Simulation summary

Q: What does MACE-MPA-0 (machine-learned potential) give for WAl2 (P6422)?
A: The mean atomic volume is 15 Å³/atom.

Q: What does PET-OMAD-S (machine-learned potential) give for LiTaS3 (Pnma) (ε_biax = +1% in the (010) plane)?
A: The mean atomic volume is 18 Å³/atom.

Task: estimate the OFR2 result for ordered Zr0.5Ti2.5O4 (Cmmm).
Answer: mean atomic volume 10 Å³/atom

Q: What does MACE-MPA-0 (machine-learned potential) give for Ag7Cu (Fm-3m)?
A: The mean atomic volume is 17 Å³/atom.